With r²SCAN, we obtain for a neutral palladium antisite on the calcium site in orthorhombic Ca2Pt3PdSi4 (No. 21) (30 atoms per supercell) a N(E) within ~0.4 eV of EF of 0.400 states/eV per atom.
Calculations on a lanthanum-for-strontium substitution in monoclinic SrRh2As2 (No. 14) (1 of 8 replaced) with r²SCAN+D3(BJ) yield a N(E) within ~0.4 eV of EF of 0.433 states/eV per atom.
Calculations on tetragonal MoCu5 (No. 123) with HSE (remark: doubtful) yield a N(E) within ~0.4 eV of EF of 0.378 states/eV per atom.
Calculations on Ga substituting for Si (next to 1 Mo, 5 Si, 2 V and 2 W) in V2WMoSi8 (P2/m) (1 in 16) with r²SCAN yield a N(E) within ~0.4 eV of EF of 0.342 states/eV per atom.